Calculated properties

AuInSe2 [C2] by r2SCAN+rVV10 → ⟨V_Bader⟩(Au) 27.7 Å³, ⟨V_Bader⟩(In) 20.3 Å³, ⟨V_Bader⟩(Se) 28.6 Å³
Sr₅Ca₂ [C2/m, No. 12] by r²SCAN → ⟨V_Bader⟩(Sr) 43.8 Å³, ⟨V_Bader⟩(Ca) 74.7 Å³
RhZn₂In [I4̄m2, No. 119] by r²SCAN → ⟨V_Bader⟩(Rh) 18.7 Å³, ⟨V_Bader⟩(Zn) 13.0 Å³, ⟨V_Bader⟩(In) 16.6 Å³
Nb3S [I-42m] by r²SCAN → ⟨V_Bader⟩(Nb) 16.2 Å³, ⟨V_Bader⟩(S) 16.7 Å³
Hf6NS [R-3] by r²SCAN → ⟨V_Bader⟩(Hf) 20.2 Å³, ⟨V_Bader⟩(N) 11.7 Å³, ⟨V_Bader⟩(S) 19.7 Å³
La₂IrAu [R3̄m, No. 166] by r²SCAN → ⟨V_Bader⟩(La) 22.5 Å³, ⟨V_Bader⟩(Ir) 32.0 Å³, ⟨V_Bader⟩(Au) 34.9 Å³
KSb [P21/c] by r2SCAN+rVV10 → ⟨V_Bader⟩(K) 24.1 Å³, ⟨V_Bader⟩(Sb) 50.8 Å³
Y₃Ru₂Sn₇ [Cmmm, No. 65] by r²SCAN → ⟨V_Bader⟩(Y) 17.9 Å³, ⟨V_Bader⟩(Ru) 23.3 Å³, ⟨V_Bader⟩(Sn) 27.3 Å³